Computed values

When the (10-10) surface of Mg3Y2Cu (P63/mmc) (15.2 Å film) is calculated with SevenNet-0 (machine-learned potential), the surface energy σ is 0.64 J/m2.
We ran r2SCAN+SOC on the neutral C_i defect in Hf6ZrC3N4 (C2/m, No. 12) (simulation box of 42 atoms) and found that its electronic DOS in a window of about ±0.4 eV centered on the Fermi energy is 0.238 states/eV per atom.
When Ge substituting for Si in NaAlSi (P4/nmm) (1 in 8) is calculated with LAK (remark: doubtful: it includes the strain energy of another functional's geometry), the substitution energy is -0.23 eV.
We ran EAM (force field) on PtPd2Au (C2/m, No. 12) and found that its Voigt–Reuss–Hill shear modulus is 48.05 GPa, its E_Hill is 133.6 GPa, its C11 is 298.5 GPa, its C12 is 180.1 GPa, its C13 is 152.0 GPa and its C33 is 267.1 GPa.
When a (110) slab of Cs2LiFeCl6 (approximately 14 Å thick) is calculated with LDA (remark: not the ground state), the highest spin magnetic moment among all atomic sites is 3.837 μB.
When the (101) face of MnFe2Co3 (P4/mmm, No. 123) (t_film = 10.7 Å) is calculated with HSE06 (remark: doubtful), the spin polarization ratio near the Fermi energy is 33.82 %.
When the (311) face of fluorite calcium fluoride (t_film = 8.2 Å) is calculated with HSE06, the electron affinity is 1.20 eV.
When the neutral Tl_i defect in AgTlS (Pnma, No. 62) (simulation box of 24 atoms) is calculated with r2SCAN, the calculated largest spacing between adjacent energy levels near the Fermi level is 0.607 eV and the calculated ε(lowest unoccupied) − ε(highest occupied) is 0.000 eV.
When the (100) face of Pd5Ag4 (I4/mmm, No. 139) (t_film = 16.8 Å) is calculated with HSE06, the work function Φ is 4.47 eV.
When NbCoGe (Pnma, No. 62) is calculated with r2SCAN+rVV10, the V/N is 13.8 A^3/atom.
When CsLi2Sb (Pmmn, No. 59) is calculated with LDA (remark: doubtful: it includes the strain energy of another functional's geometry), the E_f is -0.66 eV/atom.
We ran r2SCAN+SOC on the neutral V_Hf defect (12-fold site) in Hf6GaBi2 (P-62m, No. 189) (simulation box of 27 atoms) and found that its electronic DOS in a window of about ±0.4 eV centered on the Fermi energy is 0.564 states/eV per atom.